Simulation summary

* La3GeTe2 in P-3m1: HSE06 computed band-gap energy 0.00 eV
* orthorhombic MnNi₂Pt₃(010) slab in Cmmm, #65: r²SCAN surface energy per unit area 2.27 J m-2
* cubic Hf₂ReZn in Fm3̄m, #225: PBEsol formation energy from the elements -0.27 eV/atom
* monoclinic ScTa₅C₆(131) slab in C2/m, #12: r²SCAN work function 3.40 eV
* cubic ThVN₃ in Pm3̄m, #221: r²SCAN formation energy from the elements -1.39 eV/atom
* orthorhombic CuGe₂N₃ in Cmc2₁, #36: HSE06 computed smallest direct gap 1.63 eV, computed electronic band gap Eg with SOC included 1.42 eV
* orthorhombic BeSiAs₂ in Pna2₁, #33, Hᵢ: r2SCAN, against HSE06's band edges H⁺ interstitial formation energy at the valence band edge 1.49 eV
* orthorhombic cobalt antimony sulfide in Pca2₁, #29: r2SCAN+rVV10 mass per unit volume 7.17 g/cc, ΔE vs. competing phases 27 meV per atom, cohesive energy per atom 4.00 eV/atom; vs experimental value: density = 7.02 g/cm³ (willyamite)